Computed values

Within HSE06+SOC, the GaAs–Sn$_{0.09375}$Ge$_{0.90625}$ heterointerface (substrate: GaAs(110)) (remark: this method failed a lab check: barrier for electrons) is found to have a conduction band discontinuity ΔE$_{c}$ (positive if higher in the second layer) of -0.144 eV.
La(111) deposited on PtSi(011) was studied in r2SCAN+rVV10 (remark: this method failed its lab check), where its ideal work of separation equals 3.05 J m-2, its adhesion work (no more than twice the surface energy of the metal) equals 1.70 J m-2 and its contact angle θ equals 0 deg.
the tetragonal CuInSe$_{2}$(101)/tetragonal ZnSnAs$_{2}$(101) interface, coincidence cell 2 was studied in HSE06 (remark: this method missed its lab check), where its valence band discontinuity ΔE$_{v}$ (positive if higher in the film) equals -0.05 eV and its conduction band discontinuity ΔE$_{c}$ (positive if higher in the film) equals 0.03 eV.
Within r2SCAN+rVV10, tetragonal CuBSe$_{2}$(101) on top of orthorhombic P(010) is found to have an ideal work of separation of 0.54 J m-2, a shortest interatomic distance across the interface of 2.23 Å and an interface dipole (ID) of 0.38 eV.
Within r2SCAN with HSE06 band edges, Zr$_{3}$Ga/a-Al$_{2}$O$_{3}$ (remark: a learned potential made the glass; doubtful) is found to have a hole Schottky barrier of 4.596 eV.
the t-ZrO$_{2}$(001)/cubic BeS(110) interface was studied in r2SCAN+rVV10 with HSE06 band edges, where its valence band discontinuity ΔE$_{v}$ (positive if higher in the film) equals -2.17 eV and its conduction band discontinuity ΔE$_{c}$ (positive if higher in the film) equals -0.56 eV.
Within r2SCAN with hybrid band edges, amorphous Lu0.9Ca0.1O1.45 on 4H-SiC (remark: a learned potential made the glass) is found to have a hole injection barrier of 2.626 eV.
Within r2SCAN+rVV10, I4/mmm Ba2ZrS4(110) on R-3m KTbS2(0001) is found to have an ideal work of separation of 0.23 J m-2, a shortest interatomic distance across the interface of 3.34 Å and an interface dipole (ID) of 2.30 eV.
the triclinic Fe$_{3}$Al$_{2}$Si$_{3}$(001)/rhombohedral ZnPdF$_{6}$(12-32) interface was studied in r2SCAN+rVV10 with HSE06 band edges, where its valence band discontinuity ΔE$_{v}$ (positive if higher in the film) equals 2.92 eV and its conduction band discontinuity ΔE$_{c}$ (positive if higher in the film) equals 0.02 eV.
Within r2SCAN, PtCoO2 on ZnO(0001) is found to have a specific interface energy γ$_{i}$ of -0.23 J m-2.
orthorhombic CaTi$_{2}$O$_{4}$(001) on top of cubic CdTe(100) was studied in r2SCAN+rVV10, where its shortest interatomic distance across the interface equals 3.06 Å and its interface dipole (ID) equals -1.09 eV.
orthorhombic SrSn(111) on top of orthorhombic Sr$_{2}$Ge(001) was studied in r2SCAN+rVV10 (remark: this method failed a lab check: work of separation), where its ideal work of separation equals 0.89 J m-2.